Calculated properties

[transition-state theory on r2SCAN+rVV10] W (110), bare, (cyclopentadienyl)trimethoxohafnium adsorbed on a full inhibitor layer of bis(dimethylamino)dimethylsilane (bound by SiMe2(NMe2)2 → SiC4H12N* + C2H6N*; 1.3 per nm²), lateral cell area: 1.48 nm² (remark: not checked against measurements; with estimated vibrations): 150 °C rate constant for desorption as the intact molecule, as log10(k/s⁻¹) = 11.8
[transition-state theory on HSE06-D3(BJ)//r2SCAN+rVV10] amorphous SiO2 with 4.1 OH per nm², tetrakis(dimethylamido)hafnium adsorbed on a full inhibitor layer of benzotriazole (bound by benzotriazole + OH* → C6H4N3* + H2O; 2.1 per nm²), less one molecule per cell,, 1.45 nm² cell (remark: not checked against measurements; one patch of a glass that a learned potential made; the reference layer relaxed to a lower form; the slab has a lower form; with estimated vibrations): 150 °C rate constant for desorption as the intact molecule, as log10(k/s⁻¹) = 11.4
[transition-state theory on HSE06-D3(BJ)//r2SCAN+rVV10] Si0.5Ge0.5(100)-(2×1), with one H on each dimer atom, aniline adsorbed, 1.22 nm² cell (remark: not checked against measurements; one random arrangement of the alloy): 150 °C rate constant for desorption as the intact molecule, as log10(k/s⁻¹) = 11.3, 250 °C rate constant for desorption as the intact molecule, as log10(k/s⁻¹) = 12.3, 350 °C rate constant for desorption as the intact molecule, as log10(k/s⁻¹) = 12.9
[transition-state theory on optB88-vdW//r2SCAN+rVV10] amorphous Al2O3 with 7.2 OH/nm², H2 adsorbed on a full inhibitor layer of acetic acid (bound by AcOH + OH* → C2H3O2* + H2O; 5.4 per nm²), lateral cell area: 1.11 nm² (remark: r2SCAN+rVV10 missed its lab check on layers' densities and losses; one patch of a glass that a learned potential made; the reference surface relaxed to a lower form; the slab has a lower form): 150 °C rate constant for desorption as the intact molecule, as log10(k/s⁻¹) = 12.6, 250 °C rate constant for desorption as the intact molecule, as log10(k/s⁻¹) = 12.7, 350 °C rate constant for desorption as the intact molecule, as log10(k/s⁻¹) = 12.8, 450 °C rate constant for desorption as the intact molecule, as log10(k/s⁻¹) = 12.8